Computed values

RhAg3Zn4(110) slab in P4/mmm, no. 123, thickness t = 4.3 Å by HSE (remark: doubtful: it includes the strain energy of another functional's geometry) => surface energy 1.06 J/m2
ScMnSi(100) slab in P4/nmm, no. 129, thickness t = 9.4 Å by SevenNet-l3i5 (machine-learned potential) => surface energy 1.90 J/m2
Ti3Co5Al2 in P4/mmm by r²SCAN => net magnetic moment μ 0.32 Bohr magnetons per atom
GaAlAs2 in P3m1, no. 156, neutral Al-site vacancy (site 3 of 3), 36-site supercell, all Δμ = 0 relative to the elemental phases by DFT-LDA (remark: doubtful: it includes the strain energy of another functional's geometry) => E_form 4.11 eV